DFT results

Q: What does r2SCAN meta-GGA give for a Cu_In center in bixbyite diindium trioxide (S6-symmetric In site, charge +2) (remark: sensitive to a small gap between the defect's levels)?
A: The stretching force constant between Cu and O (the 6 nearest O) is 4.3 eV/Å².

Q: What does HISS give for substitutional W on an Ga site with added H near the amorphous Al₂O₃/amorphous InGaZnO₄ interface (0.5 Å into the amorphous InGaZnO4 from interface 1) (remark: one site in one model; one charge is only metastable; the glass itself may hold the carrier; the passivant doesn't stay bonded at the defect; includes a wider rearrangement of the stack; the same calculation in HSE06 missed its lab check)?
A: The transition level above valence band of amorphous InGaZnO4 (+4/+3) is 4.15 eV and the transition level above valence band of amorphous InGaZnO4 (+4/+2) is 3.62 eV.

Task: estimate the B2GP-PLYP-D3(BJ)//ωB97X-D3(BJ) result for the gas-phase dissociation MgMe(NH2) → MgMe + NH2 (remark: not checked against measurements).
Answer: bond dissociation energy at 0 K 3.56 eV

Q: What does DFT (PBEsol) give for the band of the Si-O stretch of O bonded to Hf and Si (mixed with the Hf-O stretch of O bonded to Hf and Si; one mode per cell) at the reacting site after the step O-H* + HfCl4 → O-HfCl3* + HCl on α-cristobalite SiO2(101) with 4.9 single silanols per nm² (1.6 nm² cell) (remark: not checked against measurements; the product may have lower forms)?
A: The infrared intensity (per cell, field normal to the surface) is 360 km/mol.

Task: estimate the HSE06 ΔSCF on r2SCAN+rVV10 geometries result for a C atom (in C6H18HfN3; bonded to 3 H and N; one of 6 alike) of the adsorbed product of the step O-H* + Hf(NMe2)4 → O-Hf(NMe2)3* + HNMe2 on (OH + H)/Ge(100)-(2×1) (one pair per dimer, all OH on one side of the row) (coverage 0.78 per nm²) (remark: its lab check passed, but had no case like this; the product may have lower forms).
Answer: core-level C 1s binding energy (from the vacuum level of the adsorbate-free surface, calibrated to one measured line) 290.29 eV

Q: What does HSE06 on r2SCAN geometries give for a Zn atom (neighbours O at 1.95, 1.95, 2.01 and 2.01 Å; nearest metal Zn at 2.96 Å; 4.18 Å from the defect) at interstitial H (charge 0; as H on metal; nearest metals Zn at 1.8 Å, Ga at 3.1 Å, Zn at 3.2 Å, In at 3.2 Å and In at 3.3 Å) in a-InGaZnO₄ at a low density of 5.24 g/cm³ (remark: a learned potential made the glass; the isotropic part lacks core polarization; this form is never the stable one in HSE06)?
A: The isotropic ⁶⁷Zn hyperfine coupling is 2.8 MHz, the principal ⁶⁷Zn hyperfine value (smallest in size) is 1.4 MHz, the principal ⁶⁷Zn hyperfine value (middle in size) is 1.4 MHz and the principal ⁶⁷Zn hyperfine value (largest in size) is 5.7 MHz.

Task: estimate the r2SCAN+SOC + Boltzmann transport with a constant relaxation time result for TiP-type HfAs [#194] (r2SCAN structure) (remark: the same calculation in r2SCAN missed its lab check on Hall coefficients for a constant mean free path).
Answer: ordinary weak-field Hall coefficient at 295 K (negative if electron-like) (field along a) -19.0 ×10⁻¹⁰ m³/C, ordinary weak-field Hall coefficient at 295 K (negative if electron-like) (field along c) -3.80 ×10⁻¹⁰ m³/C and ordinary weak-field Hall coefficient at 295 K (negative if electron-like) (averaged over directions) -13.9 ×10⁻¹⁰ m³/C

Task: estimate the scalar-relativistic Hartree-Fock result for a free pair of neutral calcium and copper atoms (lowest electronic state found, head-on collision, by centre-of-mass energy) (remark: not checked against measurements).
Answer: distance of closest approach (at 3 eV) 1.927 Å, distance of closest approach (at 10 eV) 1.528 Å, distance of closest approach (at 30 eV) 1.226 Å, distance of closest approach (at 100 eV) 0.937 Å, distance of closest approach (at 300 eV) 0.708 Å and distance of closest approach (at 1000 eV) 0.512 Å